Computed values

When a S-MgCuAl2(001) slab (film 7.1 angstroms in thickness) is calculated with r²SCAN (remark: doubtful: it includes the strain energy of another functional's geometry), the γ_surf is 1.58 J/m^2.

When an alpha-PbO2-type germanium dioxide(001) slab (film 4.8 angstroms in thickness) is calculated with RPBE (remark: doubtful: it includes the strain energy of another functional's geometry), the γ_surf is 0.55 J/m^2.

When a WSiC2(11-20) slab (space group P6_3mc) (film 7.7 angstroms in thickness) is calculated with PET-OMat-S (machine-learned potential), the γ_surf is 1.94 J/m^2.

We ran PBEsol on a (001) slab of hafnium silicate (HfSiO4) (space group P2_1/c) (film 10.0 angstroms in thickness) (remark: doubtful: it includes the strain energy of another functional's geometry) and found that its γ_surf is 1.15 J/m^2.